Computed values

Task: estimate the r²SCAN + T-matrix and Boltzmann transport result for Sc on C's site in 3C-SiC [F-43m] (charge +1, Sc relaxed off the site, like an interstitial beside a vacancy, no free-carrier scattering, 1e20 defects/cm³) (remark: this method missed its lab check on dopants that give free carriers; may not be converged in the phonon mesh).
Answer: lattice thermal conductivity κ_L at 300 K in the mass-only approximation for defect scattering 316 W/(m·K)

Task: estimate the PBEsol (partly with r²SCAN force constants) + T-matrix and Boltzmann transport result for the nickel interstitial in α-Al₂O₃ [R-3c, No. 167] (q = +2, S = 2/2, n_def = 1×10²⁰ cm⁻³, without phonon–carrier scattering, orientational average) (remark: the same calculation in r2SCAN missed its lab check on dopants that give free carriers; the defect's scattering is probably a little low; leaves out scattering by the defect's spin or reorientation).
Answer: lattice thermal conductivity at 300 K with defect scattering from force-constant changes only (defect mass neglected) 30.2 W/(m·K)

Q: What does r²SCAN + T-matrix and Boltzmann transport give for Zr on Ga's site in ZnInGaO4 [R3m] (ordered model, charge +1, no free-carrier scattering, 1e20 defects/cm³, averaged over directions) (remark: this method missed its lab check on dopants that give free carriers; the defect's scattering is probably a little low; the real, disordered material conducts heat much less well)?
A: The 300 K lattice thermal conductivity with phonon MFPs boundary-limited to 20 nm is 5.44 W/(m·K), the 300 K lattice thermal conductivity with phonon MFPs boundary-limited to 100 nm is 9.70 W/(m·K) and the 300 K lattice thermal conductivity with phonon MFPs boundary-limited to 1000 nm is 16.6 W/(m·K).

Task: estimate the HSE06 (partly with r²SCAN force constants) + T-matrix and Boltzmann transport result for phosphorus replacing aluminum in AlAs (1×10²⁰ cm⁻³ of defects in the +2 charge state, neglecting phonon-carrier scattering) (remark: the same calculation in r2SCAN missed its lab check on dopants that give free carriers; the defect's scattering is probably a little low).
Answer: κ_lat at 300 K with the defect modeled as a pure force-constant perturbation 59.2 W/(m·K)